* O vacancy at the 180° domain boundary on the (100) plane in polar Pca2₁ HfO₂, with the tetragonal pattern reversed and the polar layers in register, charge 0, defect at (0.25, 0.75, 0.25) of the non-polar parent's cell, 3-fold O site, one defect per 51 Å² of wall, wall moving with oxygen crossing the cation plane: PBEsol on r2SCAN+rVV10 geometries (remark: not checked against measurements; the wall slides freely from some places) overall activation energy for the domain wall to cross the defect, easier direction 0.428 eV, overall migration barrier of the domain wall past the defect in the harder direction 0.453 eV
* Y in place of Zr paired with a vacancy of O at the 180° domain wall on (100) in polar orthorhombic (Pca21) ZrO2, with the tetragonal pattern kept and the polar layers in register, charge +1, defect at (0, 0, 0) and (0.25, -0.25, 0.25) of the non-polar parent's cell, 3-fold O site, one defect per 51 Å² of wall, wall moving with oxygen staying in its cation tetrahedron: HSE06 on r2SCAN+rVV10 geometries (remark: not checked against measurements; the defect changes its form as the wall passes; a layer can be half reversed, so the wall's places are only nominal; the wall slides freely from some places; the fixed cell favours places midway through a step; depends on the cell's width; uncorrected for its images' field, which can attract the wall) overall activation energy for the domain wall to cross the defect, easier direction 0.614 eV, overall migration barrier of the domain wall past the defect in the harder direction 0.686 eV
* (Sc_Al)₂ complex at the 180° domain wall lying in the (101̄0) plane of wurtzite AlN, the zigzag inversion boundary IDB*, charge 0, defect at (0.333, 0.667, 0) and (-0.667, -0.333, 0) of the non-polar parent's cell, one defect per 185 Å² of wall, wall moving held flat: PBEsol on r2SCAN+rVV10 geometries (remark: not checked against measurements) overall activation energy for the domain wall to cross the defect, easier direction 5.677 eV, overall migration barrier of the domain wall past the defect in the harder direction 5.678 eV, energy barrier for moving the defect-free domain wall over the same wall area 5.594 eV
* Al_Hf + V_O complex at the (010)-plane 180° domain wall in Pca2₁ orthorhombic HfO₂, with the tetragonal pattern reversed and the polar layers in register, which is locally Pbca, charge +1, defect at (0, 0, 0) and (0.25, -0.25, -0.25) of the non-polar parent's cell, 3-fold O site, one defect per 53 Å² of wall, wall moving with oxygen crossing the cation plane: r2SCAN on r2SCAN+rVV10 geometries (remark: not checked against measurements; a well on the path isn't counted; uncorrected for its images' field, which can attract the wall) overall activation energy for the domain wall to cross the defect, easier direction 1.081 eV, overall migration barrier of the domain wall past the defect in the harder direction 1.784 eV
* Al_Hf + V_O complex at the (010)-plane 180° domain wall in Pca2₁ orthorhombic Hf₀.₅Zr₀.₅O₂, with the tetragonal pattern kept and the polar layers in register, cations ordered in planes that alternate along c, charge +1, defect at (0, 0, 0) and (-0.25, -0.25, 0.25) of the non-polar parent's cell, 3-fold O site, one defect per 53 Å² of wall, wall moving with oxygen staying in its cation tetrahedron: r2SCAN+rVV10 (remark: not checked against measurements; the wall slides freely from some places; only estimated from the clean wall's barrier; uncorrected for its images' field, which can attract the wall) overall activation energy for the domain wall to cross the defect, easier direction 1.290 eV, overall migration barrier of the domain wall past the defect in the harder direction 1.430 eV
* Si impurity replacing Hf at the 180° DW on (100) in the polar o-phase (Pca2_1) of Hf₀.₅Zr₀.₅O₂, with the tetragonal pattern kept and the polar layers in register, cations ordered in planes that alternate along c, charge 0, defect at (0, 0, 0) of the non-polar parent's cell, one defect per 51 Å² of wall, wall moving with oxygen staying in its cation tetrahedron: PBEsol on r2SCAN+rVV10 geometries (remark: not checked against measurements; the defect partly reverses its neighbours; the wall slides freely from some places; the fixed cell favours places midway through a step; depends on the cell's width) overall activation energy for the domain wall to cross the defect, easier direction 0.619 eV, overall migration barrier of the domain wall past the defect in the harder direction 0.635 eV
* La_Hf at the head-to-tail 90° (011) DW in o-HfO₂ (Pca21), a twin that exchanges b and c, by the operation (a,c,b), charge -1, defect at (0.5, 0.5, 0) of the non-polar parent's cell, one defect per 74 Å² of wall, wall moving with oxygen staying in its cation tetrahedron: HSE06 on r2SCAN+rVV10 geometries (remark: not checked against measurements; the periodic cell distorts the wall's potential step; the wall slides freely from some places; uncorrected for its images' field, which can attract the wall) overall activation energy for the domain wall to cross the defect, easier direction 0.435 eV, overall migration barrier of the domain wall past the defect in the harder direction 0.506 eV
* Mg in place of Al paired with O in place of N at the 180° domain wall on (11-20) in wurtzite AlN, the armchair inversion boundary, charge 0, defect at (0.333, 0.667, 0) and (-0.333, 0.333, 0) of the non-polar parent's cell, one defect per 107 Å² of wall, wall moving held flat: r2SCAN on r2SCAN+rVV10 geometries (remark: not checked against measurements) overall activation energy for the domain wall to cross the defect, easier direction 2.150 eV, overall migration barrier of the domain wall past the defect in the harder direction 2.164 eV, energy barrier for moving the defect-free domain wall over the same wall area 2.048 eV
* O vacancy at the 180° domain boundary on the (100) plane in polar Pca2₁ ZrO₂, with the tetragonal pattern reversed and the polar layers in register, charge 0, defect at (0.25, 0.75, 0.25) of the non-polar parent's cell, 3-fold O site, one defect per 51 Å² of wall, wall moving with oxygen crossing the cation plane: r2SCAN on r2SCAN+rVV10 geometries (remark: not checked against measurements; the wall slides freely from some places) overall activation energy for the domain wall to cross the defect, easier direction 0.421 eV, overall migration barrier of the domain wall past the defect in the harder direction 0.457 eV